First-principles data

- SnV4O12 (space group P2/c): HSE06 calculated direct gap E_g^dir 4.05 eV, calculated density 3.60 g/cm^3, energy relative to competing phases 50 meV/atom
- Th2Cu2Sn (space group P4/mbm), (111) surface: r2SCAN surface formation energy 1.28 J m-2
- BaSrZrNbO6 (space group F-43m): r2SCAN atomic volume 14.0 Å³/atom
- SrCaYRuO6 (space group P21): r2SCAN net spin moment 0.00 μB per atom
- ScNi4Sn (space group F-43m), (111) surface: RPBE (remark: on the Sn side of (111), next to Ni and Sc) dissociative adsorption barrier of gas-phase CO (RPBE) 1.03 eV, CO dissociation TS energy (RPBE) 1.03 eV
- hübnerite (MnWO4): r2SCAN+U, with HSE06's ε∞ ε(0) 15.1; vs observed: static permittivity = 19.3 (298 K, eps11 component, 5-500 kHz)
- MgAl2O4 (space group P4122): r2SCAN calculated density 3.65 g/cm^3, energy relative to competing phases 19 meV/atom, cohesive energy 6.13 eV per atom; vs observed: MgAl2O4 (Fd-3m): density = 3.57 g/cm³, cohesive energy = 6.101 eV per atom
- Hf6C (space group P-31m): r2SCAN incompressibility 124 GPa
- AgMg2AlTe4 (space group I-42m), (1 0 1) face: r2SCAN surface formation energy 0.40 J m-2
- Y2ScN3 (space group C2/m): HSE06 atomic volume 13.5 Å³/atom
- Sc3HgS (space group Pnma), (2 0 3) face: r2SCAN+rVV10 surface formation energy 1.39 J m-2
- Fe5Ga (space group C2/m): r2SCAN net spin moment 2.10 μB per atom
- Sc3InN2 (space group P63/mmc): r2SCAN surface energy γ of the lowest-energy face in its most stable termination 1.03 J m-2, work function Φ for the most stable facet and termination 4.38 eV
- Gd2HgS4 (space group Fd-3m), (3 1 0) face: r2SCAN surface formation energy 0.64 J m-2
- CuI3 (space group P2/c): r2SCAN+rVV10 incompressibility 18 GPa
- BiSc2O2 (space group I4/mmm), (0 0 1) face: r2SCAN work function Φ 5.30 eV